HfPt$_8$ in I4/mmm, (100) facet, 8.4 Å film by PBEsol (remark: doubtful) → DOS near E$_F$ (about ±0.2 eV) 1.214 states/eV per atom
CoCu in R-3m, (11-20) facet, 5.0 Å film by PBEsol+SOC → magnetic moment 0.9 μB per atom
Mg$_3$La$_4$Ge in P4/mmm, (110) facet, 8.3 Å film by r²SCAN → γ$_{surf}$ 0.8 J m-2
K$_2$TeI$_4$ in I4/mmm, neutral missing iodine atom (VI), 28-atom cell by sX-LDA → theoretical maximum gap around the Fermi energy 1.116 eV, theoretical gap between the highest occupied and lowest unoccupied levels 1.116 eV, total spin moment m$_s$ of the cell 1 μ_B, highest spin magnetic moment among all atomic sites 0.534 μ_B
NpPd2Si2 in I4/mmm, (100) surface, 4.0 Å film by PBEsol+SOC (remark: not the ground state) → theoretical VBM–CBM gap 0.0 eV
molybdenum tribromide (MoBr$_3$) in Pmmn, neutral interstitial copper atom (Cu$_{i}$), 32-atom cell by DD-r2SCANH → highest spin magnetic moment among all atomic sites 2.272 μ_B
Ga4Al2PSb5 in P3m1, Mg substituting for Ga (site 4 of 4), 1 in 12 by r²SCAN → length of lattice vector a 4.249 Å, lattice parameter c 21.21 Å, mean dopant-site bond length (CN = 4) 2.687 Å, volumetric strain based on volume per atom 0.551 %
Pd$_3$Al in P4/mbm, zinc replacing palladium (ZnPd) (site 1 of 3), 1 in 24 by PBEsol → DOS near E$_F$ (about ±0.4 eV) 0.527 states/eV per atom
Li$_2$NiO$_2$, (0001)-oriented slab, about 10 Å thick, with Na for the outermost Li by r²SCAN → theoretical VBM–CBM gap 0.0 eV
CaRu$_2$P$_2$ in I4/mmm, potassium replacing calcium (KCa), 1 in 5 by HSE06 → DOS near E$_F$ (about ±0.4 eV) 0.213 states/eV per atom
Mg$_3$Ga in Cmcm by HSE06 → DOS near E$_F$ (about ±0.4 eV) 0.259 states/eV per atom
TiCo$_4$Al$_5$ in P4/mmm, neutral titanium on the cobalt site (TiCo) (site 2 of 2), 40-atom cell, from the pure elements by HSE06 (remark: doubtful: it includes the strain energy of another functional's geometry) → defect formation enthalpy ΔH$_f$ 2.6 eV
SrCuP in P-6m2, (11-20) facet, 10.1 Å film by PBEsol → γ$_{surf}$ 1.0 J m-2
K3CrO8 in I-42m, neutral O interstitial, 24-atom cell, from the pure elements by SCAN (remark: doubtful: it includes the strain energy of another functional's geometry) → defect formation enthalpy ΔH$_f$ 1.2 eV
InBi$_3$Te$_4$ in I4/mmm, (100) facet, 12.8 Å film by r²SCAN → avg. NN distance r$_{NN}$ 3.098 Å, height difference between the highest and lowest nuclei in the film 10.12 Å, closest atom–atom distance 3.050 Å
KAuSe in Cmcm, magnesium replacing gold (MgAu), 1 in 8 by r²SCAN → mean dopant-site bond length (CN = 2) 2.562 Å, volumetric strain based on volume per atom -0.338 %
Sr$_4$GeTeI$_2$ in P2/m by HISS → theoretical maximum gap around the Fermi energy 0.745 eV, theoretical gap between the highest occupied and lowest unoccupied levels 0.745 eV
GaTeSiAs in P3m1, isolated sheet, 2 layers by vdW-DF-C09 (remark: doubtful) → E$_{vac}$ − E$_{VBM}$ 5.3 eV
Zr$_3$Pd$_4$Sb$_4$ in I-42m, neutral missing zirconium atom (VZr) (site 2 of 2), 33-atom cell by HSE06 → theoretical maximum gap around the Fermi energy 0.290 eV, theoretical gap between the highest occupied and lowest unoccupied levels 0.000 eV
Cs2UO4 in I4/mmm, (100) surface, 10.9 Å film by HSEsol → E$_{vac}$ − E$_{VBM}$ 4.2 eV
Heusler Co2MnGa in Fm-3m, Au substituting for Mn, 1 in 8 by PBEsol (remark: doubtful) → total spin moment m$_s$ of the cell 32.04 μ_B
ScCu3Ga2 in P63/mmc, Mn substituting for Sc, 1 in 6 by r²SCAN → ΔE$_{sub}$ 1.6 eV
Cd$_2$Sn$_2$PAs$_3$ in C2 by SevenNet-0 (machine-learned potential) → shear modulus (VRH average) 14.00 GPa, E$_{VRH}$ 38.17 GPa, Poisson's ratio (Voigt–Reuss–Hill average) 0.364, polycrystalline longitudinal sound velocity 3.535 km/s, transverse wave speed c$_T$ in a polycrystalline solid 1.636 km/s, θ$_D$ from elastic constants 179.6 K
Fr$_2$Na$_3$Br$_5$ in C2/m, (100) facet, 13.2 Å film by r²SCAN → theoretical VBM–CBM gap 4.3 eV
Ir$_4$InSe$_8$ in F-43m by HSE06 (remark: doubtful: it includes the strain energy of another functional's geometry) → heat of formation -0.5 eV atom⁻¹
NaMn$_3$O$_6$ in C2/m, (010) facet, 4.2 Å film by HSE06 → theoretical VBM–CBM gap 1.2 eV
rhombohedral lanthanum gallate, molybdenum replacing gallium (MoGa), 1 in 8 by HSEsol → theoretical gap between the highest occupied and lowest unoccupied levels 3.011 eV, total spin moment m$_s$ of the cell 3 μ_B, highest spin magnetic moment among all atomic sites 1.811 μ_B
IrAg2Zn5 in C2/m, neutral Zn-on-Ir antisite, 32-atom cell, from the pure elements by PET-OMat-S (machine-learned potential) → defect formation enthalpy ΔH$_f$ 0.8 eV
Sc$_5$Co$_4$Ga in P4/mmm, (110) facet, 8.8 Å film by HSE06 → WF 4.0 eV
VCrFe$_2$ in F-43m, (110) facet, 8.0 Å film by AM05 (remark: doubtful) → theoretical VBM–CBM gap 0.0 eV
Eu$_2$RuH$_6$ in Fm-3m, (110) facet, 7.8 Å film by HSE06 → electron affinity 2.0 eV
MnRhCoZn in F-43m by PBEsol → magnetic moment 0.8 μB per atom